DFT results

Calculations on the etch step (*N)2(*NH)SiF + HF(g) + NH3(g) → (*N)2SiF2···*NH2 + NH3(g) (HF adding across the Si-N back bond (to *NH), with NH3 as the proton's relay) on NH2/NH-terminated β-Si3N4(0001) (6.0 and 6.0 nm⁻², respectively) (1.50 nm² slab cell) with HSE06-D3(BJ)//r2SCAN+rVV10 (remark: not checked against measurements) yield a co-adsorption energy of both molecules before reaction (negative if bound) of -1.22 eV, a reaction energy (from the separated reactants to the separated products) of 0.22 eV, a reaction energy (from the separated reactants to the adsorbed products, before desorption) of -0.22 eV and a desorption energy of the gaseous product of 0.45 eV.
Calculations on the etch step (*O)3Si(CH3) + HF(g) + H2O(g) → (*O)3SiF + CH4(g) + H2O(g) (HF replacing CH3, with H2O as the proton's relay) on α-cristobalite SiO2(101) with 4.9 Si-CH3 per nm² (1.63 nm² cell) with r2SCAN+rVV10 (remark: not checked against measurements) yield a co-adsorption energy of both molecules before reaction (negative if bound) of -0.92 eV, a reaction energy (from the separated reactants to the separated products) of -1.66 eV, a reaction energy (from the separated reactants to the adsorbed products, before desorption) of -2.12 eV and a desorption energy of both gaseous products of 0.46 eV.
With r2SCAN+rVV10, we obtain for the etch step (*Ge)(*Si)(*SiH)Ge(OH) + H2O(g) + H2O(g) → (*Si)(*SiH)Ge(OH)2 + *GeH + H2O(g) (H2O breaking the Ge-Ge back bond, with a second H2O as the proton's relay) on H-covered Si0.5Ge0.5(100) surface (2×1, 1 H on each dimer atom) (reacting Ge with initial Ge–O 1.81 Å, Ge–Si 2.40 and 2.47 Å and Ge–Ge 2.45 Å, 2.45 Å bond cleaved, 1.22 nm² supercell) (remark: not checked against measurements; one random arrangement of the alloy) a co-adsorption energy of both molecules before reaction (negative if bound) of -1.03 eV, a reaction energy (from the separated reactants to the separated products) of 0.51 eV, a reaction energy (from the separated reactants to the adsorbed products, before desorption) of 0.01 eV and a desorption energy of the gaseous product of 0.51 eV.
Calculations on the etch step *Ga + *AsH + HF(g) + NH3(g) → *Ga-F + *AsH-H + NH3(g) (HF splitting its H-F bond over Ga and AsH, with NH3 as the proton's relay) on As-dimer-terminated GaAs(100)-(2×2) with one H per dimer (1.28 nm² slab cell) with ωB97M-V//r2SCAN+rVV10 (remark: not checked against measurements) yield a co-adsorption energy of both molecules before reaction (negative if bound) of -1.05 eV, a reaction energy (from the separated reactants to the separated products) of -0.23 eV, a reaction energy (from the separated reactants to the adsorbed products, before desorption) of -0.48 eV and a desorption energy of the gaseous product of 0.26 eV.